Simulation summary

DD-PBE0 on r²SCAN geometries run on Co_i in amorphous GeSe, in charge state +3, E_F = (E_VBM + E_CBM)/2, averaged over the most favourable site per cell (remark: not checked against measurements; a learned potential made the glass) finished: solution energy referenced to the isolated Co atom = -3.68 eV
r²SCAN+rVV10 run on adsorbate-free Ru(0001), band of the C-H stretch of CH3 bonded to N (the 4th highest in wavenumber of 7 such; 5 modes per cell) at the reacting site after the step Ta(NMe2)5 → Ta(NMe2)4* + NMe2*, slab model with a cell area of 1.0 nm² (remark: such values missed their lab check in r2SCAN+rVV10; the product may have lower forms) finished: harmonic frequency ω of the band's lowest-frequency mode = 2942 cm⁻¹, harmonic wave number of the uppermost mode in the band = 2980 cm⁻¹
ωB97X-D3(BJ) run on gas-phase protolysis TaH3Cp2 + CH3CH2OH → TaH3(CH3CH2O)Cp + CpH finished: newly formed Ta–O bond distance in product 1 = 1.87 angstrom, Mayer bond order of the first product's new tantalum–oxygen bond = 1.16, first product's Hirshfeld charge on tantalum = 0.41 e, interatomic distance R(H-C) of the newly created bond in the second product = 1.11 angstrom, H-C Mayer BO (bond formed, product 2) = 0.92
LAK on r²SCAN geometries run on amorphous indium zinc oxide with an atomic In:Zn ratio of 1:5, In atom (bonded to 6 O; 3.59 Å from the defect) at an O vacancy (charge 0; the missing O was bonded to 4 Zn; nearest metals Zn at 1.7 Å, Zn at 1.7 Å, Zn at 1.8 Å, Zn at 2.4 Å and Zn at 3.2 Å) (remark: such values missed their lab check, which had only other elements; a learned potential made the glass; the sign means little, as η is near 1) finished: ¹¹⁵In quadrupole coupling C_Q (eQV_zz/h) = 192 MHz
transition-state theory with Eckart tunneling on ωB97M-V//ωB97X-D3(BJ) run on gas-phase reaction HfI4 + H2O2 → Hf(OOH)I3 + HI (remark: this method missed its lab check on rates) finished: log10 of the bimolecular rate constant in cm³/(molecule·s) at 100 °C (high-pressure limit) = -14.4, log10 of the bimolecular rate constant in cm³/(molecule·s) at 200 °C (high-pressure limit) = -14.3, log10 of the bimolecular rate constant in cm³/(molecule·s) at 300 °C (high-pressure limit) = -14.2, log10 of the bimolecular rate constant in cm³/(molecule·s) at 400 °C (high-pressure limit) = -14.1
r²SCAN molecular dynamics run on Si0.5Ge0.5(100), with OH on each dimer's Si and H on its Ge, on alternate sides of the row, recoil ejection of GeH from the surface, kick along the outward normal to the group GeH as a whole, which has 3 Ge-Si bonds to the surface and whose Ge lies 2.14 Å below the highest atom, 1.22 nm² cell at 0 K, one trajectory after a recoil of 8.597 eV, the departing fragment being the kicked atoms with any ligands that hung on them, less any that have broken away finished: departing fragment's kinetic energy normal to the surface at 11.8 fs = 7.58 eV, departing fragment's kinetic energy normal to the surface at 23.8 fs = 5.60 eV, departing fragment's kinetic energy normal to the surface at 37.3 fs = 3.63 eV, departing fragment's kinetic energy normal to the surface at 56.15 fs = 2.02 eV, departing fragment's kinetic energy normal to the surface at 81.43 fs = 1.07 eV, departing fragment's kinetic energy normal to the surface at 112.32 fs = 0.77 eV
ωB97X-D3(BJ) run on the reactant complex of the gas-phase protolysis Nb(OH)3Cl2 + H2O → Nb(OH)4Cl + HCl, singlet finished: distance between the Nb and Cl atoms whose bond is broken in the reaction = 2.46 angstrom, Mayer bond order (MBO) of the Nb–Cl bond cleaved during the reaction = 0.83, distance between the H and O atoms whose bond is broken in the reaction = 0.97 angstrom, Mayer bond order (MBO) of the H–O bond cleaved during the reaction = 0.94, Nb-O bond distance (bond that forms during the reaction) = 2.36 angstrom, Mayer bond order of the new Nb–O bond made by the reaction = 0.33
r²SCAN on r²SCAN+rVV10 geometries run on HfO2 (amorphous, 6.7 surface OH per nm²), surface O atom (bonded to 3 Hf, and to Hf of the adsorbate; 2.6 Å below the adsorbate-free surface's top heavy atom) beside the adsorbed product of the step O-H* + O-Hf(NEtMe)3* → (O)2Hf(NEtMe)2* + HNEtMe (earlier: Hf(NEtMe)4 binds at O-H and loses NEtMe as HNEtMe), surface coverage 0.84 nm⁻² (remark: one small patch, and a learned potential made the glass; the product may have lower forms) finished: ground-state QTAIM charge of O = -1.35 e, final-state partial charge on O from Bader analysis, including the charge of the core hole = -0.83 e
r²SCAN+rVV10//rev-vdW-DF2 run on Ir(CH2CHCH2)3* → Ir(CH2CHCH2)2(CH2CHCH)* + H* on Ir(111) already carrying 1.9 × 10¹⁴ CH2CHCH2/cm², periodic surface cell of 1.61 square nanometres (remark: the same calculation in rev-vdW-DF2 missed its lab check on clean surfaces' barriers; any barrier to entering the layer is left out) finished: transition-state energy referenced to the vapor-phase reactant = -0.63 eV
detailed balance with unit sticking on optB88-vdW//rev-vdW-DF2 run on AlH2Cp adsorbed on Al-terminated D023-ZrAl3(110) (remark: the same calculation in rev-vdW-DF2 missed its lab check on binding energies) finished: desorption rate constant at 200 °C, log10(k/s⁻¹) = -7.0, desorption rate constant at 300 °C, log10(k/s⁻¹) = -2.6, desorption rate constant at 400 °C, log10(k/s⁻¹) = 0.4
r²SCAN+rVV10 run on adsorbate-free W(110), C atom (in C11H10Co2O5; bonded to O and Co, and to 4 W of the surface) of the adsorbed product of the step CCTBA → CO* + C11H10Co2O5* (CCTBA dissociates at its Co-C bond), surface coverage 0.88 nm⁻² (remark: the product may have lower forms) finished: bond distance R(C–O) = 1.36 angstrom, bond distance R(C–Co) = 1.93 angstrom, shortest C(adsorbate)–W(surface) bond length = 2.05 angstrom, largest C(adsorbate)–W(surface) bond distance = 2.66 angstrom, height relative to the topmost heavy atom of the surface before adsorption = 1.4 angstrom
transition-state theory on ωB97M-V//r²SCAN+rVV10 run on H-passivated InN(000-1), reaction In(CH3)3(g) + H* → In(CH3)2* + CH4(g) (exchange with a surface group; the molecule's C atom bonds to the surface group's H atom, and the rest of the molecule stays on the surface) at a surface N atom, H coverage of 3/4 monolayer, surface supercell of 1.30 nm² (remark: not checked against measurements) finished: log10 r (r in s⁻¹ per free site), from the gas phase at 1 Torr and 550 °C = 1.9, log10 r (r in s⁻¹ per free site), from the gas phase at 1 Torr and 700 °C = 1.7, log10 of the rate constant in s⁻¹ from the adsorbed state at 400 °C = 1.7, log10 of the rate constant in s⁻¹ from the adsorbed state at 550 °C = 4.0, log10 of the rate constant in s⁻¹ from the adsorbed state at 700 °C = 5.5
ωB97M-V//ωB97X-D3(BJ) run on gas-phase dissociative ionization e⁻ + Ru(CO)4(py) → Ru(CO)3(py) + CO⁺ + 2 e⁻, py: pyridine (remark: not checked against measurements) finished: thermochemical threshold at 0 K = 15.33 eV
rev-vdW-DF2 run on CH3CH2I(ads) → C2H5(ads) + I(ads) on the Pt(111) surface (remark: further bonds break past the saddle) finished: length of the breaking C-I bond in the transition state = 2.74 angstrom, rigid-slab imaginary frequency at the first-order saddle point, given as a positive number = 138 cm⁻¹, net Bader charge of the adsorbate at the transition state = 0.38 e, ZPE correction to E_a,fwd = -0.13 eV
RPBE//rev-vdW-DF2 run on RhH(CO)4* → Rh(CO)4* + H* on Rh(111) already carrying 6.0 × 10¹⁴ NH/cm², periodic surface cell of 1.01 square nanometres (remark: the layer rearranges into a higher form than its reference, and a lower one may exist; the clean surface's value is doubtful; the top lies below the separated reactants or products) finished: ΔE_TS relative to the clean surface (gas-phase reference for both) = 1.07 eV
transition-state theory on HSE06-D3(BJ)//r²SCAN+rVV10 run on otherwise clean AlN(11-20), reaction N2H4(g) + H* → N2H3* + H2(g) (exchange with a surface group; the molecule's H atom bonds to the surface group's H atom, and the rest of the molecule stays on the surface) at a surface Al atom, computational cell spanning 1.07 nm^2 (remark: not checked against measurements; the barrier may be largely the molecule's release from another site) finished: log10 of the barrier-crossing rate in s⁻¹ per vacant site from the gas phase at 1350 °C and 1 Torr = 4.5, log10 of the barrier-crossing rate in s⁻¹ per vacant site from the gas phase at 1600 °C and 1 Torr = 4.2, log10 of the rate constant (s⁻¹) for reaction from the adsorbed state at 1100 °C = 8.7, log10 of the rate constant (s⁻¹) for reaction from the adsorbed state at 1350 °C = 9.5, log10 of the rate constant (s⁻¹) for reaction from the adsorbed state at 1600 °C = 10.1
LDA run on bilayer of ZrSSe (Se-Zr-S from the bottom) on ZrSSe (S-Zr-Se from the bottom) sliding from AbC AcB to AbC BaC stacking, anion positions in capital letters, lowest atomic plane first (remark: not checked against measurements) finished: fixed lattice constant (a = a_monolayer) = 3.657 angstrom, change in the vacuum-to-vacuum electric potential difference, top minus bottom = -255.4 mV, switchable 2D polarization (half the absolute change in out-of-plane dipole moment per unit area) = 1.131 pC/m, barrier height along the sliding path = 14.14 meV per unit cell, sliding energy barrier per unit area = 1.221 meV/Å², τ_max for interlayer sliding = 294 MPa
HSE06 run on tin on the gallium site with added fluorine near the interface of a-HfO2 on a-InGaZnO4, 2.9 angstroms inside the InGaZnO4 (amorphous) from interface 1 (remark: one site in one model; shallow levels aren't counted; its depth differs with its charge) finished: q for E_VBM ≤ E_F ≤ E_CBM in a-InGaZnO4 = 0.00 e
HSE06 run on wurtzite ZnO (P63mc), Tc on Zn's site, charge +3, spin 1, about C3v symmetry, nucleus: Zn with 4 O at 1.95 to 2.09 Å, 3.45 Å from the atom with the most spin, mean of 3 alike (remark: the isotropic part lacks core polarization) finished: ⁶⁷Zn principal hyperfine coupling constant (smallest in magnitude) = 2.41 MHz, principal component of A(⁶⁷Zn) with the second-largest absolute value = 2.53 MHz, ⁶⁷Zn principal hyperfine coupling constant (largest in magnitude) = 3.65 MHz
PBEsol on HSE06 geometries run on MgO (Fm-3m, cubic), N_O-Al_Mg pair, charge +1, spin 1/2, about C2v symmetry, nucleus: N with 1 Al at 1.98 Å and 5 Mg at 2.15 to 2.24 Å, part of the defect and with the most spin finished: a_iso(¹⁴N) = 12.7 MHz, axial part b of the ¹⁴N hyperfine interaction (A∥ = a_iso + 2b) = 30.9 MHz, ¹⁴N nuclear quadrupole coupling constant = 5.59 MHz, Voronoi spin population of the atom = 0.675 electrons
one-shot HSE06 on r²SCAN+rVV10 orbitals and geometries run on antipolar o-ZrO2 (001) film (Pbca, freestanding, 6 cation layers thick), indices for (a, b, c) = (10.1, 5.3, 5.1) Å, 5 H2O(ads) per 53 Å² on each side (remark: the same calculation in r2SCAN+rVV10 missed its lab check; the bare film is only metastable) finished: mean H2O uptake energy per molecule, relative to the adsorbate-free film (negative if downhill) = -1.265 eV
CCSD(T)//ωB97X-D3(BJ) run on the gas-phase insertion SiCl(CH3)3 + GeH2 → CH3Si(CH3)2GeH2Cl (remark: the same calculation in ωB97M-V missed its lab check on activation energies; its basis overbinds saddles with such heavy atoms, so the barrier is probably too low) finished: enthalpic barrier at 298 K from infinitely separated reactants along the singlet reaction path = 18.7 kJ/mol
LAK on r²SCAN geometries run on a-InGaZnO (In:Ga:Zn = 3:2:1), Zn atom (neighbours O at 1.91, 1.91 and 2.09 Å; H at 1.64 Å; nearest metal Zn at 3.05 Å; 1.64 Å from the defect) at interstitial H (charge -1; as H on metal; nearest metals Zn at 1.6 Å, In at 1.9 Å, In at 2.8 Å, Ga at 3.1 Å and In at 3.4 Å) (remark: such values missed their lab check; a learned potential made the glass; usually not the lowest form at this charge; includes a lasting rearrangement of the glass) finished: QCC C_Q for Zn-67 = 22.9 MHz, EFG tensor asymmetry = 0.61
HSE06 run on interstitial hydrogen near the interface between SiO2 and Ge(001), depth of 2.4 Å in amorphous SiO2 from interface 2, 1 O neighbor(s) in charge state +1, 1 H neighbor(s) in charge state -1 (remark: one site in one model; one charge is only metastable; the defect moves or rebonds away from this site; its depth differs with its charge; this method missed its lab check) finished: thermodynamic charge-state transition energy (+1/0) from the top of the germanium valence band = 0.93 eV, trap level depth E_c − E_t for the +1/0 transition, relative to E_c of germanium = -0.26 eV, thermodynamic transition level ε(+1/0) relative to the valence band maximum of amorphous SiO2 = 4.62 eV, E_C − E_t (+1/0, a-SiO2) = 2.85 eV
binary-encounter-Bethe (BEB) theory on G0W0 levels//ωB97X-D3(BJ) run on gaseous (SiF3)2O, name: hexafluorodisiloxane (remark: not checked against measurements) finished: total ionization cross section at an incident electron energy of 200 eV = 11.0 Å², total ionization cross section at an incident electron energy of 500 eV = 7.31 Å², total ionization cross section at an incident electron energy of 1000 eV = 4.66 Å²
transition-state theory on rev-vdW-DF2//r²SCAN+rVV10 run on 2×1-reconstructed Si(100) surface with each dimer atom capped by a single hydrogen atom, reaction Si-H* + SiH3Me → Si-SiH2Me* + H2 (ligand exchange on a hydrogen-ended surface), computational cell spanning 1.18 nm^2 (remark: not checked against measurements; a lower path may exist) finished: log10 of the rate constant (s⁻¹) for reaction from the adsorbed state at 300 °C = -8.5, log10 of the rate constant (s⁻¹) for reaction from the adsorbed state at 400 °C = -5.5
r²SCAN+rVV10 run on β-Si3N4(0001) slab with 6.0 NH2 and 6.0 NH surface sites per nm², reaction N-Si(SiCl3)Cl2* + NH2 → N-Si(SiCl3)Cl(NH2)* + Cl (ligand's substitution by a radical; following N-H* + Si2Cl6 → N-Si(SiCl3)Cl2* + HCl; the grafted Si is bonded to one NH of the surface; SiCl3 = trichlorosilyl), computational cell spanning 1.50 nm^2 (remark: not checked against measurements; a state is metallic, and so sensitive to the k-mesh) finished: reaction energy ΔE_r before product desorption, referenced to the separated reactants = -1.37 eV, energy required to desorb the gaseous product = 1.46 eV
LDA run on wz-AlN:Zn,Zr with 8.33% Zn and 8.33% Zr as percentages of all cation sites, (0001) layer under equibiaxial strain of -1%, one Al40Zn4Zr4N48 special quasi-random cell, domain-wall-free polarity inversion through the h-BN-like layered structure (remark: not checked against measurements) finished: barrier height for polarization switching = 402.1 meV per formula unit, ΔE between final and initial polarization states, E_final − E_initial, with dopants kept on their original sites = 1.7 meV per formula unit, spontaneous polarization P_s (half the switched charge along c) = 131.4 μC/cm2
r²SCAN on HSE06 geometries run on zinc-blende SiC, Va_C-B_C pair, 3C polytype, charge 0, spin 1/2, about Cs symmetry, nucleus: C with 4 Si at 1.86 to 1.89 Å, 3.56 Å from the atom with the most spin, mean of 2 alike (remark: in a test radical the isotropic part was over 25% off the all-electron value) finished: ¹³C isotropic hyperfine parameter a_iso = 19.2 MHz, axial component b of the carbon-13 hyperfine tensor (A∥ = a + 2b) = 3.22 MHz
LAK on r²SCAN geometries run on amorphous indium gallium oxide with an atomic In:Ga ratio of 1:1, Ga atom (bonded to 4 O; 3.83 Å from the defect) at an O vacancy holding one H (charge -1; as H on metal; the missing O was bonded to 4 In; nearest metals In at 2.0 Å, In at 2.1 Å, In at 2.3 Å, In at 2.4 Å and In at 3.8 Å) (remark: such values missed their lab check; a learned potential made the glass; it may ionize in a larger cell; metals trap two of the electrons, and in HSE06 such forms are almost never as stable as charge +1) finished: ⁷¹Ga QCC (C_Q) = -23.1 MHz
G0W0@ωB97X-D3(BJ)//ωB97X-D3(BJ) run on gaseous SnMe2(NH2)2, name: diamidodimethyltin finished: electron binding energy of occupied level 1, numbered downward from the highest with degenerate levels taken together = 9.0 eV
rev-vdW-DF2 run on HCHO adsorbed on Al/Ru-terminated RuAl(110) (remark: this method missed its lab check on binding energies) finished: harmonic-oscillator adsorption free energy at 10 Pa, 200 °C = -0.46 eV, harmonic-oscillator adsorption free energy at 10 Pa, 300 °C = -0.19 eV, harmonic-oscillator adsorption free energy at 10 Pa, 400 °C = 0.07 eV